First-principles data

Within DFT (LDA), ZrTeHCl (space group R3m) is found to have a theoretical E$_g$ (direct) of 1.757 eV.